[PET-MAD-S 1.6 (machine-learned potential)] cubic antiperovskite MgCNi3, -1% equibiaxial strain in (001) (remark: without LO-TO splitting): highest optical phonon frequency at Γ = 639 cm^-1
[GGA-PBEsol] intermetallic LuIn3 (space group Pm-3m) (remark: without LO-TO splitting): highest optical phonon frequency at Γ = 143 cm^-1
[GGA-PBEsol] calcite lutetium borate (remark: without LO-TO splitting): highest optical phonon frequency at Γ = 1230 cm^-1
[PET-OMat-S (machine-learned potential)] HgZnS2 (space group P63mc) (remark: without LO-TO splitting): highest optical phonon frequency at Γ = 312 cm^-1